At the DFT-LDA level, Zn substituting for Al in InGa3Al2P6 in Pmm2 (1 in 4) (remark: doubtful: it includes the strain energy of another functional's geometry) shows a ΔE_sub of 1.33 eV.
At the MACE-MPA-0 (machine-learned potential) level, an antimony dopant on a sulfur site (Sb_S) (next to 2 Cd and 2 Hg) in Cd₂HgS₃ in Cm (1 of 15 replaced) shows a ΔE_sub of 1.41 eV.
At the DFT (PBE) level, a germanium dopant on an arsenic site (Ge_As) (site 2 of 2) in In₂Ga₅P₅As₂ in Cm (1 of 6 replaced) shows a ΔE_sub of 1.20 eV.
According to BLYP, a substitutional tin dopant (Sn_Ge) in simple cubic germanium (1 of 32 replaced) (remark: doubtful: it includes the strain energy of another functional's geometry) has a ΔE_sub of 0.35 eV.
At the DFT (PBEsol) level, a substitutional silicon dopant (Si_Ag) in hcp silver (1 of 36 replaced) (remark: doubtful) shows a ΔE_sub of 0.15 eV.
At the MACE-MPA-0 (machine-learned potential) level, Ta substituting for Ti in TiNbB2 in Amm2 (1 in 7) shows a ΔE_sub of 0.08 eV.
According to PET-MAD-S 1.6 (machine-learned potential), a tantalum dopant on a zirconium site (Ta_Zr) in cubic zirconium carbide (1 of 16 replaced) has a ΔE_sub of 0.36 eV.
According to PET-MAD-S 1.6+D3(BJ) (machine-learned potential), a lead dopant on an aluminum site (Pb_Al) (site 2 of 2) in InGa₃Al₂N₆ in Pm (1 of 4 replaced) has a ΔE_sub of 5.37 eV.
According to r2SCAN meta-GGA, B substituting for N in rock-salt TiN in Fm-3m (1 in 16) has a ΔE_sub of 2.61 eV.
At the r2SCAN meta-GGA level, O substituting for N (next to 1 Hf, 1 Ti and 4 Zr) in HfZr2Ti2N5 in Cm (1 in 15) shows a ΔE_sub of -1.51 eV.
At the MACE-MPA-0 (machine-learned potential) level, a lead dopant on a bismuth site (Pb_Bi) in Ni₂AsBi in P6̄m2 (1 of 8 replaced) shows a ΔE_sub of 0.21 eV.
According to DFT (PBE), a tin dopant on a phosphorus site (Sn_P) in cristobalite-type boron phosphate in I4̄ (1 of 5 replaced) (remark: doubtful) has a ΔE_sub of 5.90 eV.
At the MACE-MPA-0 (machine-learned potential) level, a copper dopant on a zinc site (Cu_Zn) in ilmenite-type zinc metastannate in R3̄ (1 of 8 replaced) shows a ΔE_sub of 2.33 eV.
At the DFT (PBEsol) level, a phosphorus dopant on a sulfur site (P_S) (site 1 of 6) in ordered Hg₀.₅Zn₀.₅S in P3m1 (1 of 18 replaced) shows a ΔE_sub of 1.46 eV.
At the DFT-LDA level, a lead dopant on an indium site (Pb_In) in ordered In₀.₂₅Ga₀.₇₅Se₀.₅S₀.₅ in P3m1 (1 of 4 replaced) (remark: doubtful: it includes the strain energy of another functional's geometry) shows a ΔE_sub of 1.62 eV.
At the DFT (PBEsol) level, a phosphorus dopant on a sulfur site (P_S) in RbYOS in Pmm2 (1 of 8 replaced) shows a ΔE_sub of 2.69 eV.
At the DFT (PBE) level, a boron dopant on a carbon site (B_C) (4-fold site) in WSiC₂ in R3m (1 of 14 replaced) shows a ΔE_sub of 0.52 eV.
According to DFT (PBEsol), a tin dopant on a magnesium site (Sn_Mg) in Mg₄Ag₃Au in Im3̄m (1 of 16 replaced) has a ΔE_sub of 0.42 eV.
According to PET-OMAD-S (machine-learned potential), a phosphorus dopant on a carbon site (P_C) (next to 4 V and 2 Zr) in ZrVC₂ in P4/mmm (1 of 16 replaced) has a ΔE_sub of -0.02 eV.
At the DFT-LDA level, a mercury dopant on an indium site (Hg_In) in InAg₃O₂ in R3̄m (1 of 4 replaced) (remark: doubtful: it includes the strain energy of another functional's geometry) shows a ΔE_sub of 0.70 eV.
At the rev-vdW-DF2 level, an iodine dopant on a tellurium site (I_Te) in WTiSe₂Te₂ in P6̄m2 (1 of 8 replaced) shows a ΔE_sub of -0.07 eV.
At the rVV10 level, a tantalum dopant on a zirconium site (Ta_Zr) (site 1 of 2) in HfZr₂S₂Se₂Te₂ in C2 (1 of 6 replaced) shows a ΔE_sub of 2.02 eV.
At the DFT (PBE) level, a tungsten dopant on a niobium site (W_Nb) (4-fold site) in Nb₈N₅ in Cmmm (1 of 16 replaced) shows a ΔE_sub of 1.42 eV.
According to DFT (PBE), a zinc dopant on a mercury site (Zn_Hg) in HgSe (mercury selenide) in P3₂21 (1 of 12 replaced) has a ΔE_sub of -0.59 eV.